First-principles data

[HISS] a Ge dangling bond (backed by three Ge) near the interface of GeO2 on Ge(110), 0.9 Å into the Ge from interface 1, total charge 0, reaction: Ge• + H2 → Ge-H + H (remark: one path at one site in one model; the released atom ends up bonded, not free; may include a change elsewhere in the stack; not checked against measurements): energy barrier from the initial state to the transition state = 1.17 eV, reverse reaction barrier = 1.09 eV, total-energy change from initial to final state = 0.07 eV
[r2SCAN+rVV10] an N dangling bond (backed by two Ga and one Al) near the interface of SiO2 on the polar faces of Al0.25Ga0.75N, 0.8 Å into the Al0.25Ga0.75N from interface 2, the N face, (000-1), of Al0.25Ga0.75N against SiO2, total charge 0, reaction: N-H + H′2 → N-H′ + HH′ (remark: one path at one site in one model; not checked against measurements): energy barrier from the initial state to the transition state = 2.14 eV, reverse reaction barrier = 2.14 eV, total-energy change from initial to final state = 0.00 eV
[HISS] O vacancy near the amorphous Al₂O₃/β-Ga₂O₃(-201) interface, 6.0 Å into the β-Ga2O3 from interface 2, total charge +1, reaction: H in the O vacancy → the vacancy + H on a nearby anion (remark: one path at one site in one model; not checked against measurements): energy barrier from the initial state to the transition state = 2.12 eV, reverse reaction barrier = 0.97 eV, total-energy change from initial to final state = 1.15 eV
[hybrid DFT (HSE06)] a regular Hf-O bond near the interface of HfO2 on Si(001), 1.7 Å into the amorphous HfO2 from interface 1, the upper (001) face of Si against HfO2, total charge 0, reaction: among the atoms of Hf-O + H2O, a step that breaks Si-O, Hf-O and O-H and forms Si-O, Si-O and O-H (remark: one path at one site in one model; a more direct path may be much lower; more than one step, with one saddle converged; not checked against measurements): energy barrier from the initial state to the transition state = 1.51 eV
[hybrid DFT (HSE06)] oxygen vacancy near the interface between amorphous Al₂O₃ and ZnO(11-20), 3.8 Å into the ZnO from interface 1, total charge +2, reaction: H in the O vacancy + H on a nearby anion → the vacancy + H2 (remark: one path at one site in one model; not checked against measurements): energy barrier from the initial state to the transition state = 2.23 eV, reverse reaction barrier = 0.54 eV, total-energy change from initial to final state = 1.69 eV
[HISS] an O vacancy near the interface of Al2SiO5 on GaN(0001), 2.4 Å into the amorphous Al2SiO5 from interface 1, the Ga face, (0001), of GaN against Al2SiO5, total charge 0, reaction: Si-Si + H2 → Si-H + H-Si (remark: one path at one site in one model; the reactants have a lower arrangement; not checked against measurements): energy barrier from the initial state to the transition state = 0.78 eV, total-energy change from initial to final state = -2.27 eV
[DFT (r2SCAN)] near-interface O vacancy in Al₂O₃/Al₀.₂₅Ga₀.₇₅N(0001), 1.1 Å into the amorphous Al2O3 from interface 1, the Ga face, (0001), of Al0.25Ga0.75N against Al2O3, total charge +2, reaction: H in the O vacancy + H on a nearby anion → the vacancy + H2 (remark: one path at one site in one model; the reactants have a lower arrangement; not checked against measurements): energy barrier from the initial state to the transition state = 0.45 eV, total-energy change from initial to final state = 0.23 eV
[DFT (r2SCAN)] Si•(Si₂Ge) dangling bond near the HfO₂/SiO₂/Si₀.₅Ge₀.₅(001) interface with the Si₀.₅Ge₀.₅ held to the Si in-plane lattice, 0.5 Å into the Si0.5Ge0.5 from interface 1, the upper (001) face of Si0.5Ge0.5 against SiO2, total charge +1, reaction: Si-H → bare Si + H in a nearby bond (remark: one path at one site in one model; a carrier stays in the bands, so the reacting atoms have another charge; the same calculation in HSE06 missed its lab check): energy barrier from the initial state to the transition state = 2.45 eV
[DFT (r2SCAN)] •Ge≡Si3 dangling-bond center close to the SiO₂/relaxed Si₀.₇₅Ge₀.₂₅(001) interface, 0.5 Å into the Si0.75Ge0.25 from interface 2, total charge 0, reaction: Ge• + HF → Ge-F + H (remark: one path at one site in one model; not checked against measurements): energy barrier from the initial state to the transition state = 1.93 eV, reverse reaction barrier = 0.38 eV, total-energy change from initial to final state = 1.56 eV
[HISS] Si dangling bond back-bonded to one Ge, one O and one Si near the interface of HfO₂/SiO₂ on Si₀.₇₅Ge₀.₂₅(001) pseudomorphically strained to Si, 0.6 Å into the Si0.75Ge0.25 from interface 1, the upper (001) face of Si0.75Ge0.25 against SiO2, total charge 0, reaction: Si• + H2O → Si-OH + H (remark: one path at one site in one model; the released atom ends up bonded, not free; an end point may not be fully relaxed; the path dips below its start; not checked against measurements): energy barrier from the initial state to the transition state = 0.58 eV
[hybrid DFT (HSE06)] regular Si-N bond near the interface of Si₃N₄ on the polar faces of Al₀.₂₅Ga₀.₇₅N, 1.1 Å into the amorphous Si3N4 from interface 2, the N face, (000-1), of Al0.25Ga0.75N against Si3N4, total charge 0, reaction: among the atoms of Si-N + a free H atom, a step that forms N-H (remark: one path at one site in one model; a more direct path may be much lower; an end point may not be fully relaxed; the start is hardly a minimum; the climb out of an intermediate well exceeds this barrier; more than one step, with one saddle converged; not checked against measurements): energy barrier from the initial state to the transition state = 0.00 eV
[HISS] regular O atom near the interface of amorphous SiO2 on rutile SnO2(101), 0.8 Å into the amorphous SiO2 from interface 1, total charge +1, reaction: O-H → H on another O, sought towards the channel's middle (remark: one path at one site in one model; a route with other bond changes is lower; not checked against measurements): energy barrier from the initial state to the transition state = 1.81 eV, reverse reaction barrier = 1.06 eV
[RPBE] an O vacancy near the interface of SiO2 on Si(001) (model 3), 5.7 Å into the amorphous SiO2 from interface 1, total charge 0, reaction: Si-Si + H2O → Si-OH + H-Si (remark: one path at one site in one model; not checked against measurements): energy barrier from the initial state to the transition state = 1.91 eV, reverse reaction barrier = 2.89 eV, total-energy change from initial to final state = -0.97 eV
[LC-ωPBE] a Si dangling bond (backed by three Si) near the interface of HfSiO4 on Si(001), 0.5 Å into the Si from interface 2, the lower (001) face of Si against HfSiO4, total charge 0, reaction: Si• + HCl → Si-Cl + H (remark: one path at one site in one model; a route with other bond changes is lower; the released atom ends up bonded, not free; not checked against measurements): energy barrier from the initial state to the transition state = 1.05 eV, reverse reaction barrier = 2.59 eV
[HISS] an O vacancy near the interface of nitrided SiO2 on the polar faces of 4H-SiC, 0.6 Å into the amorphous SiO2 from interface 2, the C face, (000-1), of 4H-SiC against nitrided SiO2, total charge +1, reaction: among the atoms of Si-H-C, a step that breaks C-H and forms C-Si and O-H (remark: one path at one site in one model; a more direct path may be much lower; not checked against measurements): energy barrier from the initial state to the transition state = 1.60 eV
[RPBE] an N dangling bond (backed by two Si) near the interface of Si3N4 on Si(001), 3.0 Å into the amorphous Si3N4 from interface 1, total charge 0, reaction: N-H + H′2 → N-H′ + HH′ (remark: one path at one site in one model; not checked against measurements): energy barrier from the initial state to the transition state = 2.01 eV
[RPBE] Ga dangling bond back-bonded to three As atoms near the Al₂O₃/In₀.₅Ga₀.₅As(110) interface, 1.2 Å into the In0.5Ga0.5As from interface 1, the upper (110) face of In0.5Ga0.5As against Al2O3, total charge 0, reaction: Ga• + NH3 → Ga-NH2 + H (remark: one path at one site in one model; the released atom ends up bonded, not free; not checked against measurements): energy barrier from the initial state to the transition state = 1.02 eV
[r2SCAN+rVV10] ordinary Si–O bond near the interface between the SiO₂ film and Si₀.₅Ge₀.₅(001) strained to match Si, 0.8 Å into the amorphous SiO2 from interface 1, total charge 0, reaction: Si-O + H2 → Si-H + H-O (remark: one path at one site in one model; not checked against measurements): energy barrier from the initial state to the transition state = 3.06 eV, reverse reaction barrier = 0.70 eV, total-energy change from initial to final state = 2.36 eV
[LC-ωPBE] an N dangling bond (backed by two Si) near the interface of Si3N4 on GaN(1-100), 3.4 Å into the amorphous Si3N4 from interface 2, total charge 0, reaction: N• + H2 → N-H + H (remark: one path at one site in one model; the released atom ends up bonded, not free; more than one step, with one saddle converged; not checked against measurements): energy barrier from the initial state to the transition state = 0.23 eV
[DFT (r2SCAN)] unsaturated bond on a Ge atom bonded to three other Ge atoms, close to the interface of Al₂O₃ on Ge(001), 0.7 Å into the Ge from interface 1, the upper (001) face of Ge against Al2O3, total charge 0, reaction: Ge• + NH3 → Ge-NH2 + H (remark: one path at one site in one model; the bonds that change differ from those named; the released atom ends up bonded, not free; a carrier stays in the bands, so the reacting atoms have another charge; not checked against measurements): energy barrier from the initial state to the transition state = 1.30 eV, reverse reaction barrier = 1.67 eV, total-energy change from initial to final state = -0.37 eV
[HSE06+D3(BJ)] regular Hf–O bond near the a-HfO₂/monolayer MoS₂ interface, 1.6 Å into the amorphous HfO2 from interface 1, total charge 0, reaction: Hf-O + H2 → Hf-H + H-O (remark: one path at one site in one model; not checked against measurements): energy barrier from the initial state to the transition state = 0.54 eV, reverse reaction barrier = 0.25 eV, total-energy change from initial to final state = 0.29 eV
[HISS] unsaturated bond on a Ge atom bonded to three other Ge atoms, close to the interface of SiO₂ on Ge(001), 1.1 Å into the Ge from interface 2, total charge +1, reaction: Ge-H + H in a bond of the channel → bare Ge + H2 (remark: one path at one site in one model; not checked against measurements): energy barrier from the initial state to the transition state = 1.05 eV
[RPBE] In DB (neighbors: 2 As, 1 O) near the Al₂O₃/InAs(001) interface (In-terminated InAs), 0.7 Å into the InAs from interface 2, the lower cation-terminated (001) face of InAs against Al2O3, total charge 0, reaction: In• + NH3 → In-NH2 + H (remark: one path at one site in one model; the released atom ends up bonded, not free; more than one step, with one saddle converged; a carrier stays in the bands, so the reacting atoms have another charge; not checked against measurements): energy barrier from the initial state to the transition state = 2.27 eV, reverse reaction barrier = 0.96 eV
[hybrid DFT (HSE06)] V_O near the interface of orthorhombic HfO₂ with its (100) face on amorphous SiO₂, 5.0 Å into the amorphous SiO2 from interface 1, total charge 0, reaction: Si-Si + a free H atom → Si• + H-Si, or a bridge of H (remark: one path at one site in one model; an end point may not be fully relaxed; may include a change elsewhere in the stack; the climb out of an intermediate well exceeds this barrier; more than one step, with one saddle converged; not checked against measurements): energy barrier from the initial state to the transition state = 0.05 eV